Computed values

[HSEsol] SrP (space group P-62m): theoretical E_gap = 1.1 eV
[hybrid DFT (HSE06)] ZnBr2 (space group P63mc): theoretical E_gap = 4.5 eV
[r2SCAN0] LiPF6 (space group R-3): theoretical E_gap = 12.5 eV
[hybrid DFT (HSE06)] RbBaYF6 (space group P-6): theoretical E_gap = 8.8 eV
[hybrid DFT (HSE06)] Bi2TaO4F3 (space group Cm): theoretical E_gap = 3.6 eV
[DFT (r2SCAN)] ordered Ta0.5Nb0.5S (space group P-6m2): theoretical E_gap = 0.0 eV
[hybrid DFT (HSE06)] CuGaTe2 (space group Pna21): theoretical E_gap = 1.4 eV [expt.: CuGaTe2 (chalcopyrite, I-42d): band gap = 1.2 eV (300 K)]
[hybrid DFT (HSE06)] CaGe2Cl4 (space group P-3m1): theoretical E_gap = 1.2 eV
[DFT (r2SCAN)] Cs2BaW2O8 (space group R-3m): theoretical E_gap = 5.6 eV
[DFT (PBEsol)] Li2Si2O5 (space group P1): theoretical E_gap = 4.7 eV
[GW (G0W0@r2SCAN)] GeSi2O6 (space group P32): theoretical E_gap = 8.3 eV
[PBE+U] KCoO2 (space group I-42d): theoretical E_gap = 1.2 eV
[DFT (r2SCAN)] Sc3Ta5V16 (space group P-43m), nonmagnetic calculation: theoretical E_gap = 0.0 eV
[DFT (r2SCAN)] Ta2H (space group P42/mmc): theoretical E_gap = 0.0 eV
[hybrid DFT (HSE06)] TlCdVO4 (space group R3): theoretical E_gap = 4.4 eV
[DD-r2SCANH with spin-orbit coupling] KAsF6 (space group R-3): theoretical E_gap = 12.7 eV